compound	symmetry	system	theory	remark	result
Cu	Fm-3m	F-P pair (F on Cu's site and P on Cu's site), 108-site supercell, 3.93 Å apart, on lattice sites 4.37 Å apart, sharing 2 host neighbours	RPBE on rescaled r2SCAN geometries	the same calculation in r2SCAN missed its lab check on indium's pairs in Cu and Ag	binding energy (positive for attraction) -0.004 eV
Ag single atom on free-standing 1L h-BN with a four-atom vacancy cluster (one N plus three neighbours) terminated by 6 H, one per rim atom	-	-	rev-vdW-DF2 on r2SCAN+rVV10 geometries	the same calculation in r2SCAN+rVV10 missed its lab check	binding energy at the most stable site, relative to the free atom (positive = bound) 0.24 eV; transition-state energy relative to the isolated atom, for passage through the sheet 0.96 eV; most favorable site energy, adatom on the perfect sheet as reference -0.07 eV; ETS for penetration vs. adatom on the pristine sheet 1.14 eV
one Al atom on free-standing monolayer 1H-WSe2 with two neighbouring Se vacancies in the upper face	-	-	rev-vdW-DF2 on r2SCAN+rVV10 geometries	the same calculation in r2SCAN+rVV10 missed its lab check	binding energy at the most stable site, relative to the free atom (positive = bound) 2.60 eV; transition-state energy relative to the isolated atom, for passage through the sheet 0.16 eV; most favorable site energy, adatom on the perfect sheet as reference -1.71 eV; ETS for penetration vs. adatom on the pristine sheet 1.05 eV
one Bi atom on free-standing graphene with a divacancy whose 4 rim atoms each carry one H	-	-	RPBE on r2SCAN+rVV10 geometries	the same calculation in r2SCAN+rVV10 missed its lab check	binding energy at the most stable site, relative to the free atom (positive = bound) -0.33 eV; transition-state energy relative to the isolated atom, for passage through the sheet 4.01 eV; most favorable site energy, adatom on the perfect sheet as reference 0.21 eV; ETS for penetration vs. adatom on the pristine sheet 3.89 eV
one Li atom on free-standing monolayer 1T-TiS2 with one S vacancy in the upper face	-	-	HSE06+rVV10 on r2SCAN+rVV10 geometries	the same calculation in r2SCAN+rVV10 missed its lab check	binding energy at the most stable site, relative to the free atom (positive = bound) 3.50 eV; transition-state energy relative to the isolated atom, for passage through the sheet -1.44 eV; most favorable site energy, adatom on the perfect sheet as reference -0.22 eV; ETS for penetration vs. adatom on the pristine sheet 1.83 eV
one Sb atom on free-standing monolayer 1H-MoSe2 with one Se vacancy in the upper face	-	-	RPBE on r2SCAN+rVV10 geometries	the same calculation in r2SCAN+rVV10 missed its lab check	binding energy at the most stable site, relative to the free atom (positive = bound) 2.57 eV; transition-state energy relative to the isolated atom, for passage through the sheet 3.85 eV; most favorable site energy, adatom on the perfect sheet as reference -2.65 eV; ETS for penetration vs. adatom on the pristine sheet 3.78 eV
single Li atom on S-deficient freestanding monolayer 1T-HfS2, with a closest pair of S atoms removed from the top and bottom surfaces	-	-	RPBE on r2SCAN+rVV10 geometries	the same calculation in r2SCAN+rVV10 missed its lab check; a site away from the opening is lower	binding energy at the most stable site, relative to the free atom (positive = bound) 2.46 eV; most favorable site energy, adatom on the perfect sheet as reference 0.14 eV
cubic Al	Fm-3m	Mn-O pair (Mn on Al's site and interstitial O), 108-site supercell, pair distance 2.06 Å, no shared host neighbors, O coordinated to 3 Al	RPBE on rescaled r2SCAN geometries	not checked against measurements; takes r2SCAN's k-mesh correction, which is too large for this functional	binding energy (positive for attraction) -0.334 eV
cubic Rh	Fm-3m	N-O pair (interstitial N and interstitial O), 108-site cell, pair separation 3.20 Å, no common host neighbours, N with 4 and O with 4 Rh neighbours	PBEsol on rescaled r2SCAN geometries	not checked against measurements	binding energy (positive for attraction) -0.013 eV
CuAl2	I4/mcm	Ti-O pair (Ti on Al's site and interstitial O), θ phase structure, 96-site supercell, 3.96 Å apart, sharing no host neighbours, O beside 4 Al	r²SCAN	not checked against measurements; the interaction reaches far, so further shells and periodic images may matter	binding energy (positive for attraction) -0.191 eV
single Li atom on free-standing graphene with a 3-atom vacancy cluster (trivacancy)	-	-	rev-vdW-DF2 on r2SCAN+rVV10 geometries	the same calculation in r2SCAN+rVV10 missed its lab check	binding energy at the most stable site, relative to the free atom (positive = bound) 3.27 eV; transition-state energy relative to the isolated atom, for passage through the sheet -2.90 eV; most favorable site energy, adatom on the perfect sheet as reference -1.96 eV; ETS for penetration vs. adatom on the pristine sheet -1.59 eV
single Na atom on free-standing graphene with an O-doped divacancy (4 rim C atoms replaced by O)	-	-	rev-vdW-DF2 on r2SCAN+rVV10 geometries	the same calculation in r2SCAN+rVV10 missed its lab check	binding energy at the most stable site, relative to the free atom (positive = bound) 1.54 eV; transition-state energy relative to the isolated atom, for passage through the sheet -0.55 eV; most favorable site energy, adatom on the perfect sheet as reference -0.83 eV; ETS for penetration vs. adatom on the pristine sheet 0.16 eV